First-principles data

La2Ir2Al (space group C2/c, monoclinic) | r2SCAN | ε″ (interband, 3 eV) 17 | ε″ (interband, 5 eV) 8.1
Mn5Si3-type Zr5Si3 (space group P63/mcm, hexagonal) | r2SCAN | ε″ (interband, 3 eV) 13 | ε″ (interband, 5 eV) 10
CaLaIr (space group Pnma, orthorhombic) | r2SCAN | ε″ (interband, 3 eV) 12 | ε″ (interband, 5 eV) 8.0
Sr2Mg6Zn3 (space group P-62m, hexagonal) | r2SCAN | ε″ (interband, 3 eV) 5.7 | ε″ (interband, 5 eV) 2.0